Formula, Space group, System, Method, Remark, Result
Al₂CS, R3m, "ε_biax = -3.6% in the (0001) plane, all other strains zero", PBE+D3, doubtful, orientationally averaged effective hole mass (harmonic average) 0.514 m₀
Pb2ZrTiO6, Pmm2, started as Pmm2, PBEsol, -, heat of formation -2.5 eV atom⁻¹